fluorine-terminated (101) surface of α-cristobalite SiO2 with 4.9 F atoms/nm², Zr atom (bonded to 4 N, and to F of the surface) of intact adsorbed Zr(NMe2)4, adsorbed at an areal density of 0.61/nm²
functional: r2SCAN ΔSCF on r2SCAN+rVV10 geometries
remark: not checked against measurements; at best metastable, as a reacted form is lower; less sure for a transition metal in a compound
Zr 3d5/2 XPS binding-energy shift relative to Zr bonded to 4 N in gas-phase tetrakis(dimethylamino)zirconium: 1.20 eV
initial-state part of the Zr 3d5/2 shift (relative to Zr bonded to 4 N in gaseous Zr(NMe2)4): 1.73 eV
final-state (screening) part of the Zr 3d5/2 shift (relative to Zr bonded to 4 N in gaseous Zr(NMe2)4): -0.53 eV

elementary step Ni(PF3)2* + * → Ni(PF3)* + PF3* on Al-terminated NiAl(100)
functional: RPBE//rev-vdW-DF2
remark: this method puts whole depositions too far uphill
reaction energy at infinite separation of the adsorbed species: -1.04 eV

gaseous Co(CO)4, name: tetracarbonylcobalt
functional: binary-encounter-Bethe (BEB) theory on G0W0 levels//ωB97X-D3(BJ)
remark: not checked against measurements
total electron-impact ionization cross section at 8 eV: 0.00502 Å²
total electron-impact ionization cross section at 10 eV: 0.319 Å²
total electron-impact ionization cross section at 12 eV: 0.817 Å²
total electron-impact ionization cross section at 15 eV: 1.49 Å²
total electron-impact ionization cross section at 20 eV: 3.89 Å²
total electron-impact ionization cross section at 30 eV: 8.60 Å²

monoclinic ZrO2 (P21/c), Hg on Zr's site, charge -1, spin 1/2, about C1 symmetry, nucleus: Zr with 7 O at 2.01 to 2.33 Å, 4.67 Å from the atom with the most spin
functional: HSE06
remark: this charge is never the stable one; the isotropic part lacks core polarization
⁹¹Zr dipolar hyperfine term T (A∥ = a_iso + 2T): -2.85 MHz

clean α-Al2O3(1-102), C atom (bonded to 3 H and C) of intact adsorbed acetic acid, adsorbed at an areal density of 0.82/nm²
functional: PBEsol ΔSCF on r2SCAN+rVV10 geometries
remark: at best metastable, as a reacted form is lower
binding energy Eb of the carbon 1s level with respect to the vacuum level of the surface without adsorbates (calibrated to one measured line): 290.46 eV

amorphous Si2N2O with 1.7 NH2, 3.4 OH and 3.4 NH per nm², reaction NH2* + H2S → SH* + NH3 (surface group's replacement), 1.18 nm² cell
functional: RPBE//r2SCAN+rVV10
remark: not checked against measurements; one patch of a glass that a learned potential made
energy of adsorption of the unreacted species (exothermic taken as negative): -0.01 eV

amorphous indium germanium oxide (In:Ge = 5:1 in atomic ratio) with interstitial hydrogen, mean value over samples
functional: r2SCAN
remark: a learned potential made the glass; the activation energy is too high, to judge by measurements on In-Ga-Zn oxides
long-range migration barrier from the lowest-energy site, charge state +1: 1.17 eV

amorphous ternary oxide containing gallium and zinc in a mole ratio of 1 to 5, Zn atom (bonded to 4 O at 1.96 to 2.05 Å), quenched, defect-free, sample ID 5
functional: HSE06 on r2SCAN geometries
remark: such values missed their lab check; a learned potential made the glass
⁶⁷Zn C_Q: 19.5 MHz

amorphous In-Ga-Zn oxide (In:Ga:Zn = 1:4:1), Ga atom (bonded to 4 O; 3.47 Å from the defect) at an O vacancy holding one H (charge +1; as H on metal; the missing O was bonded to 3 Ga; nearest metals Ga at 1.8 Å, Ga at 2.0 Å, Ga at 2.5 Å, Ga at 3.4 Å and In at 3.6 Å)
functional: LAK on r2SCAN geometries
remark: such values missed their lab check; a learned potential made the glass
⁷¹Ga QCC (C_Q): -22.4 MHz

HfSiO4 (amorphous), reaction Si-O + H2S → Si-SH + H-O of one molecule with one Si-O bond, at one 1.63 Å bond between the attacked Si (bonded to 4 O) and the leaving O (bonded to 1 Si and 1 Hf, bond angle 121°), selected for its low transition state
functional: rev-vdW-DF2 on r2SCAN+rVV10 geometries
remark: barely checked against measurements; a learned potential made the glass; other bonds change too; probably about 0.2 eV too low, to judge by coupled cluster on molecules; the search is unsure in glasses with a metal; the highest of 2 saddles; includes the molecule's move from another atom, where it may react more easily
ΔE‡ relative to the molecule's lowest minimum beside the bond: 1.30 eV

W interstitial in hydrogenated amorphous silicon carbonitride (a-SiCN:H, 21 at.% H), ensemble mean over amorphous models, lowest-energy site in each
functional: r2SCAN
remark: not checked against measurements; the glass is a bond-switching model; the guest binds to a flaw of the glass in some cells; inside a band
charge-state transition level (+4/+3) referenced to the VBM: -0.83 eV

the first transition state in the aqueous oxidation of the Si-Si bond of Si(OH)3-SiH2BH3⁻ (a cluster model of boron-doped silicon) by HO2⁻, 3 further explicit waters, etchant at 1 mol/L, multistep oxidation; at this point: Si-O forms
functional: ωB97M-V/SMD//B3LYP-D4
remark: continuum solvation is poor at so high a charge
Wiberg bond order between the central Si and the leaving Si: 0.89
IAO atomic charge at the Si centre: 1.48 e
IAO-derived partial atomic charge on the Si being displaced: 0.23 e
WBI(Si–O, forming): 0.22

F adsorbed on clean Si(100)-p(2×2) with tilted dimers, 13.5 atoms/nm², removal of one surface atom as SiF2(g), surface unit cell of 1.18 nm²
functional: HSE06//r2SCAN+rVV10
remark: not checked against measurements; a rebuilt layer, which a real surface needn't reach; an upper bound
energy of removal at the most favourable site found, using surface ligands where any are needed: 1.95 eV

second intermediate in the aqueous cleavage of the Hf-O bond of Hf(OSiH3)2(OH)-OSiH3 (a cluster model of a silicate of Hf) by H2O2 (keeping its O-O bond), 3 further explicit waters, etchant at 1 mol/L, a path on which the metal first binds the new group; at this point: with the bond whole and a new group other than water on the metal
functional: ωB97M-V/SMD//B3LYP-D4
Hf-O WBO (bond to leaving group): 0.30
IAO atomic charge at the Hf centre: 1.65 e
IAO-derived partial atomic charge on the O being displaced: -0.84 e

(Zn, W) co-doped monoclinic ZrO2 (P21/c) with 6.25% Zn and 6.25% W on the cation sites, stress-free, Zr28Zn2W2O64 SQS supercell, one configuration
functional: PBEsol
remark: not checked against measurements
energy relative to the polar o-phase (Pca2_1): -46.2 meV per formula unit

the gas-phase dissociative ionization e⁻ + IrCp(CO)(thf) → IrCp(CO) + THF⁺ + 2 e⁻, thf: tetrahydrofuran
functional: B2GP-PLYP-D3(BJ)//ωB97X-D3(BJ)
remark: not checked against measurements; a ground state's spin is unsure
minimum energy thermochemically required for the reaction at 0 K: 10.72 eV

amorphous AlF3, reaction Al* + 3 F* + TMEDA(g) → Al vacancy + AlF3(TMEDA)(g) (TMEDA = tetramethylethylenediamine) at a top Al atom (originally bonded to 5 F), 1.39 nm² cell
functional: RPBE//r2SCAN+rVV10
remark: not checked against measurements; one site of one small amorphous model
ΔE_rxn per atom removed (overall reaction): 1.11 eV

Hf(NH)Br4* dissociation into HfBr4* and NH* on the Hf/N-terminated HfN(100) surface
functional: optB88-vdW//rev-vdW-DF2
remark: the same calculation in rev-vdW-DF2 missed its lab check; the saddle has no imaginary mode on a rigid slab; the barrier may be too low, as DFT didn't follow the whole path
activation barrier relative to the adsorbed reactant: 1.97 eV

4H-SiC(000-1) with each top C singly capped by H, 3.1 H per nm² of which are replaced by Cl, surface unit cell of 0.98 nm²
functional: RPBE//r2SCAN+rVV10
remark: on the hexagonally stacked one of this polytype's two terraces; r2SCAN+rVV10 missed its lab check on level shifts
vacuum level shift relative to the unmodified surface, referenced to the electrostatic potential deep in the slab: 1.23 eV

GaAs (F-43m) with a substitutional calcium concentration of 1.4×10²¹ cm⁻³ (6.25% of the gallium sublattice), periodic neutral impurities, r2SCAN lattice of the undoped host, spin-orbit coupling neglected
functional: r2SCAN
remark: not checked against measurements
L-valley offset from the conduction band edge in the undoped material: 0.411 eV
doping-induced shift of the L valley relative to the conduction band edge: -0.044 eV

(Zn, Zr)-codoped Al0.75Sc0.25N in the rocksalt structure (8.33% and 8.33% of cation sites, respectively), stress-free, Al28Sc12Zr4Zn4N48 SQS supercell, one configuration
functional: r2SCAN+rVV10
remark: this method missed its lab check
total energy difference with respect to the wurtzite phase: 109.5 meV per formula unit

zirconium trialuminide (I4/mmm, No. 139), unsupported 5.38-nm-thick nanosheet with (001) faces, made, D0₂₃ structure, 37 atomic layers, Al-terminated on both faces with the cut 2.14 Å above the next Al/Zr layer, 300 K, current along [010]
functional: PBEsol + non-self-consistent spin-orbit coupling on rescaled r2SCAN geometries
remark: not checked against measurements
width-normalized ballistic conductance at ΔEF = -0.2 eV: 28.2 G₀/nm
width-normalized ballistic conductance at ΔEF = -0.1 eV: 29.7 G₀/nm
width-normalized ballistic conductance at ΔEF = +0.1 eV: 31.6 G₀/nm
width-normalized ballistic conductance at ΔEF = +0.2 eV: 32.1 G₀/nm

ruthenium metal (P63/mmc, No. 194), random distribution of Mn on the Ru sublattice, 12.0 per 100 host sites, ferromagnetic initial configuration
functional: PBEsol
rough proportion of the projected density of states (PDOS) at the Fermi energy due to ruthenium: 81 %
rough proportion of the projected density of states (PDOS) at the Fermi energy due to manganese: 19 %

magnesium and hafnium co-doped AlN, hexagonal BN-like polymorph with planarity enforced, 8.33% and 8.33% of cation sites respectively, in-plane lattice fixed to that of wurtzite (0001) at -2% biaxial strain, one Al40Mg4Hf4N48 special quasirandom structure
functional: HSE06 on r2SCAN+rVV10 geometries
remark: not checked against measurements
relative energy with respect to the wurtzite film: 472.7 meV per formula unit

gallium(III) nitride, Be_Ga-Sn_Ga associate, charge-state-specific ground-state geometry
functional: DD-r2SCAN
remark: not checked against measurements
V_rel (q = 0): -0.8 Å³
strain derivative of the formation energy in charge state 0 under tensile biaxial strain in the (001) plane: 11 meV/%
dE_f/dε for uniaxial stress ∥ [100] (ε > 0 in tension, q = 0, min. over orientations): 2 meV/%
rate of change of the formation energy with uniaxial-stress tensile strain along [100], q = 0, highest value over orientations: 7 meV/%

the gas-phase reaction Hf(CH3O)3Cp + SiH3NHSiH3 → Hf(N(SiH3)2)(CH3O)2Cp + CH3OH, second reactant: a molecular model of an imide bridge; surface modeled: silicon nitride
functional: ωB97M-V//ωB97X-D3(BJ)
remark: not checked against measurements
ΔrG(200 °C, 1 bar): 45.2 kJ mol⁻¹
ΔrG(300 °C, 1 bar): 46.7 kJ mol⁻¹
ΔrG(400 °C, 1 bar): 48.2 kJ mol⁻¹

added Ni atom in a-ZrSiO4, charge +2 e, most stable site in each amorphous cell, cell-averaged
functional: r2SCAN
remark: this method missed its lab check; a learned potential made the glass
d_min(Ni–X), X = any neighbouring atom: 1.89 Å

bare Ir(111) surface, band of the rock of CH3 bonded to N (the 3rd highest in wavenumber of 3 such; one mode per cell) at the reacting site before the step SiMe3* → SiMe2* + Me* (earlier: SiMe3(NMe2) dissociates at its bond to NMe2), 1.0 nm² supercell
functional: r2SCAN+rVV10
remark: not checked against measurements
out-of-plane IR intensity per cell: 0.0 km/mol

S_O near the a-HfO2/monolayer MoS2 interface, distance to interface 1 = 6.0 Å, in a-HfO2, Hf coordination number 3
functional: HSE06+D3(BJ)
remark: one site in one model; a metastable level; this method missed its lab check
E(+1/0) − EV, with EV of amorphous HfO2: 1.29 eV
depth of the (+1/0) defect level below the conduction band edge of amorphous HfO2: 4.26 eV

reaction Mo(N(CH3)2)4* → Mo(CH3NCH2)(N(CH3)2)3* + H* on Si-terminated tetragonal MoSi2(112) precovered with 4.8 I per nm², 1.65 nm² surface supercell
functional: optB88-vdW//rev-vdW-DF2
remark: the same calculation in rev-vdW-DF2 missed its lab check on clean surfaces' barriers; the layer rearranges into a higher form than its reference, and a lower one may exist; any barrier to entering the layer is left out
transition-state energy referenced to the vapor-phase reactant: -0.54 eV

Al2O3/As-terminated GaAs(001), As atom (bonded to 1 As at 2.51 Å and 2 Ga at 2.52 to 2.56 Å; 0.0 Å from the defect's centre; 0.8 Å into the GaAs from the interface) at an As dangling bond (backed by two Ga) (charge +1; 0.8 Å into the GaAs from the interface) in a stack
functional: PBEsol ΔSCF on HSE06 geometries
remark: atoms' shifts narrowly missed their lab check; one small model of the interface
As 3d core-level shift (CLS) referenced to the same atom in the defect-free cell: 0.24 eV
As 3d core-level shift in the initial-state approximation, with respect to the same atom in the absence of the defect: 0.51 eV
final-state component of the As 3d CLS vs. the same atom in the defect-free cell: -0.27 eV

amorphous In-Zn oxide (In:Zn = 1:5), H atom (neighbours Zn at 1.71 Å (which has 3 O), Zn at 1.73 Å (4 O); nearest O at 2.61 and 2.62 Å) at an O vacancy with one H 2.1 Å away (charge 0; as H on metal; the missing O was bonded to 4 Zn; the metals nearest to the vacant site are Zn at 1.9 Å, Zn at 2.0 Å, Zn at 2.1 Å, Zn at 2.4 Å and Zn at 2.7 Å)
functional: LAK on r2SCAN geometries
remark: a learned potential made the glass; it may ionize in a larger cell; this form is never the stable one in HSE06
s contribution to the local spin moment in the PAW sphere: 0.012 electrons